adsorbate layer of CH on NiAl(100) with Al termination, in-plane cell area 1.0 nm²; rev-vdW-DF2 (remark: not checked against measurements); mean formation energy per adsorbate at 1.0 per nm², against CH₄(g) and H₂(g): 0.64 eV; mean formation energy per adsorbate at 4.0 per nm², against CH₄(g) and H₂(g): 0.97 eV; mean formation energy per adsorbate at 8.0 per nm², against CH₄(g) and H₂(g): 1.14 eV; mean formation energy per adsorbate at 9.0 per nm², against CH₄(g) and H₂(g): 1.17 eV; mean formation energy per adsorbate at 10.0 per nm², against CH₄(g) and H₂(g): 1.39 eV; mean formation energy per adsorbate at 12.1 per nm², against CH₄(g) and H₂(g): 1.72 eV
adlayer of atomic Al on Al/Cu-terminated θ-CuAl2(101), in-plane cell area 1.41 nm²; RPBE//rev-vdW-DF2 (remark: not checked against measurements); E_form per adsorbate (mean, 0.7 nm⁻², μ_Al = bulk Al): 0.04 eV; E_form per adsorbate (mean, 2.1 nm⁻², μ_Al = bulk Al): -0.05 eV; E_form per adsorbate (mean, 4.3 nm⁻², μ_Al = bulk Al): -0.06 eV; E_form per adsorbate (mean, 12.8 nm⁻², μ_Al = bulk Al): -0.05 eV; E_form per adsorbate (mean, 14.9 nm⁻², μ_Al = bulk Al): -0.01 eV
Al-terminated D023-ZrAl₃(110) covered by a N(CH₃)₂ adlayer, in-plane cell area 1.47 nm²; RPBE//rev-vdW-DF2 (remark: not checked against measurements; the surface itself rearranges; may be far too high, as forms that rebuild the surface were set aside); adlayer energy of formation normalized per adsorbate, 6.8 adsorbates per nm², reference gases CH₄, NH₃ and H₂: 3.17 eV
an adlayer of CH2CHCH2 on Ir(100), 1.19 nm² cell; optB88-vdW//rev-vdW-DF2 (remark: at best metastable in rev-vdW-DF2; a forced packing, past saturation); mean formation energy per adsorbate at 5.9 per nm², against CH₄(g) and H₂(g): 2.29 eV
adsorbate layer of CH on Ni₂Al₃(101̄1) with Al termination, in-plane cell area 1.21 nm²; rev-vdW-DF2 (remark: not checked against measurements; lies above a mixture of thinner and denser layers in rev-vdW-DF2); mean formation energy per adsorbate at 9.1 per nm², against CH₄(g) and H₂(g): 1.10 eV